DFT results

Compound	Symmetry	Functional	D(E) averaged from about 0.2 eV below to about 0.2 eV above EF [states/eV per atom]	Mean Fermi speed [10⁵ m/s]
Cu2IrZn	#123	DFT (r2SCAN)	0.475	5.163